{"compound": "the coincidence interface of Al3Sc(111) with Ti(0001)", "system": "matched at 1:4 surface cells, rotated by 0°, Ti strained by -1.6% and -1.6%", "method": "r2SCAN", "remark": "not checked against measurements; an idealized interface", "work of cleavage in Al3Sc, interfacial layer retained at the interface [J/m^2]": 2.60}